Calculated properties

a stack of monoclinic HfO2(010) between W(110) electrodes (at interface 2) was studied in DFT-r2SCAN (remark: one small model of the interface; the same calculation in HSE06 failed its lab check on electron barriers), where its hole barrier from the Fermi level to the oxide's VBM equals 3.14 eV.